DFT results

Crystal & Space group & System & Functional & Result \\
\hline
monoclinic IrAlSe$_{4}$ & P2/m & non-spin-polarized & r2SCAN+rVV10 & formation energy -0.50 eV per atom \\
orthorhombic Ga$_{2}$Mg$_{5}$ & Ibam & - & linear response in r2SCAN & electron-phonon coupling λ 0.40 \\
wurtz-stannite MgCu$_{2}$SiSe$_{4}$ & - & - & ensemble Monte Carlo (on r2SCAN's valleys corrected by HSE06) & maximum drift velocity of electrons 1.38 10⁷ cm/s; mean velocity of electrons over their first 50 nm at 100 kV/cm 2.19 10⁷ cm/s; drift velocity of electrons at 100 kV/cm 0.83 10⁷ cm/s \\
trigonal TiDySbO$_{6}$ & P312 & - & r2SCAN0 & density 6.45 g/cm³; energy above competing phases 25 meV/atom \\